ordered Sn0.25Ge0.75Te0.125S0.125Se0.75 (Cm, monoclinic) / rVV10 / hole conductivity effective mass (directional harmonic mean): 0.424 m₀ / SnGe3SSe3–SnGe3TeSe3 mixing energy (Pm endmembers as reference): 6.233 meV atom⁻¹
TiSiO4 (Cmmm) / DFT (PBE) / hole conductivity effective mass (directional harmonic mean): 1.896 m₀ / Hill-averaged shear modulus GH: 145.3 GPa / aggregate Young's modulus Y (VRH): 362.9 GPa / VRH Poisson's ratio: 0.249 / aggregate compressional wave velocity VP: 10.22 km/s
ordered Sn0.25Si0.75C (P-43m, cubic) / DFT (LDA) / hole conductivity effective mass (directional harmonic mean): 0.582 m₀ / Hill-averaged shear modulus GH: 164.6 GPa / aggregate Young's modulus Y (VRH): 389.6 GPa / largest normal-mode wavenumber at the simulation cell's Brillouin-zone center: 800.8 cm⁻¹ / SiC–SnC mixing energy (F-43m endmembers as reference): 84.36 meV atom⁻¹ / VRH Poisson's ratio: 0.183
ordered BeBr0.5Cl1.5 (Cm, monoclinic) / DFT (LDA) / hole conductivity effective mass (directional harmonic mean): 3.413 m₀
InGa2Al2As5 (Imm2) / DFT (LDA) / hole conductivity effective mass (directional harmonic mean): 0.129 m₀ / Hill-averaged shear modulus GH: 39.13 GPa / aggregate Young's modulus Y (VRH): 99.31 GPa / VRH Poisson's ratio: 0.269 / estimated Vickers hardness (empirical correlation): 5.909 GPa
r-BN (R3m, rhombohedral), ultrathin sheet, 2 layers / non-SCC DFTB+LJ (tight binding) / hole conductivity effective mass (directional harmonic mean): 0.641 m₀
Ge2BiSb3Te8 (Pm, monoclinic), ultrathin sheet, 1 layer / rev-vdW-DF2 / hole conductivity effective mass (directional harmonic mean): 0.416 m₀
ScBiSb2Te6 (Cm, monoclinic) / DFT (LDA) / hole conductivity effective mass (directional harmonic mean): 0.712 m₀
ScCu2AlO4 (C2/m, monoclinic) / DFT (PBEsol) (remark: doubtful) / hole conductivity effective mass (directional harmonic mean): 5.645 m₀
HfSnS4 (Imma, orthorhombic) / DFT (PBEsol) / hole conductivity effective mass (directional harmonic mean): 0.320 m₀ / Hill-averaged shear modulus GH: 25.86 GPa / aggregate Young's modulus Y (VRH): 64.03 GPa
Cs2K2Ag2SbBi (Pm, monoclinic) / DFT (PBE) (remark: doubtful) / hole conductivity effective mass (directional harmonic mean): 1.385 m₀
BiTeI (P63mc, hexagonal), ultrathin sheet, 4 layers / r2SCAN+D3(BJ) / hole conductivity effective mass (directional harmonic mean): 0.956 m₀
InGa3Al2As6 (Pm, monoclinic) / PBE+D3 / hole conductivity effective mass (directional harmonic mean): 0.113 m₀
CsPbICl2 (P4/mmm, tetragonal) / PBE+D3(BJ) / hole conductivity effective mass (directional harmonic mean): 0.168 m₀ / largest normal-mode wavenumber at the simulation cell's Brillouin-zone center: 123.6 cm⁻¹
ordered LiTa0.5Nb0.5O3 (R3, rhombohedral) / DFT (PBEsol) / hole conductivity effective mass (directional harmonic mean): 2.048 m₀ / LiTaO3–LiNbO3 mixing energy (R3c endmembers as reference): 1.352 meV atom⁻¹
ordered BaZr0.5Hf0.5O3 (P4/mmm, tetragonal) / DFT (PBEsol) (remark: doubtful) / hole conductivity effective mass (directional harmonic mean): 1.210 m₀